First-principles data

non-crystalline SiBCN with 8 atom % H (represented by Si₂₈B₂₄N₅₄C₈H₁₀), reaction B-N + NH3 → B-NH2 + H-N of one molecule with one B-N bond, at one 1.44 Å bond picked as typical, with the attacked B bonded to 2 N and 1 C, and the leaving N to 2 B and 1 Si at angles of 98° and 129° to the bond by r2SCAN on r2SCAN+rVV10 geometries (remark: the same calculation in r2SCAN+rVV10 missed its lab check on reaction energies; the glass is a bond-switching model; this glass's gap and easiest reactions may be those of defects; the attacked bond doesn't fully break) => reaction energy (from the free gas and the empty glass, negative if favourable) -0.07 eV
layered hexagonal Al₀.₆₇Sc₀.₃₃N (layers constrained to be planar) co-doped with 2.08% Ti on the cation sublattice and 2.08% C on the anion sublattice, stress-free, one quasi-random Al31Sc16TiCN47 cell by r2SCAN+rVV10 (remark: not checked against measurements) => energy relative to the wurtzite phase 70.7 meV per formula unit
the a fault with a vector of about [0.44 -0.38 0.5], which began as the Ni-rich antiphase boundary on (2 1 0) with displacement vector 1/2[1 -1 1] in CsCl-type NiAl by RPBE (remark: not checked against measurements; it slid to another displacement vector as it relaxed) => antiphase boundary energy (at the chemical potential of elemental Al) 1.398 J/m²
amorphous InGaZnO₄ cooled from the melt at 270 K/ps, O atom (bonded to 1 In and 2 Ga; 2.62 Å from the defect) at interstitial H (charge -1; as H on metal; nearest metals Ga at 1.6 Å, Zn at 2.5 Å, Zn at 2.8 Å, Ga at 3.1 Å and Ga at 3.2 Å) by r²SCAN (remark: such values missed their lab check; a learned potential made the glass; usually not the lowest form at this charge; the sign means little, as η is near 1) => quadrupole coupling C_Q of ¹⁷O 5.98 MHz, field-gradient asymmetry η 0.94